DFT results

We ran r²SCAN+rVV10 on an α-In₂Se₃ homobilayer (both tetrahedrally coordinated sides at the outer surfaces) switching from AbBcA BaCcB to AbBcA CbAaC by interlayer sliding (in-plane lattice strained -2% along both axes, site letters run upward, cations lowercase and anions uppercase) (remark: not checked against measurements) and found that its magnitude of the electrostatic potential step across a lone α-In2Se3 layer on this lattice is 1.393 V, its monolayer 2D elastic constant C11 is 85.7 N/m and its monolayer 2D elastic constant C12 is 37.2 N/m.